Calculated properties

Within r2SCAN, a (0001)-oriented surface of Yb-Zn compound Yb2Zn17 (#166) (remark: on the YbZn3 side of (0001), next to Yb and Zn) is found to have an adsorption energy ΔE_ads of CH4 dissociated into neighboring fragments, calculated with r2SCAN of 0.06 eV. A neutral O vacancy (VO) in erbium titanate pyrochlore was studied in r2SCANh (remark: 4f moments left out), where its change in net magnetic moment per vacancy equals 0.00 μ_B. KZnAs (potassium zinc arsenide) (#129) was studied in r2SCAN, where its shear modulus μ equals 19 GPa and its Young's modulus equals 48 GPa. Within r2SCAN+rVV10, LaRh3Ge2 (P6/mmm) is found to have a ρ_calc of 9.47 g cm⁻³, an E_hull (compound itself excluded from the hull) of 22 meV per atom, an E_coh per atom of 5.86 eV atom⁻¹ and a total density of states (TDOS) at E_F of 0.25 per eV per atom.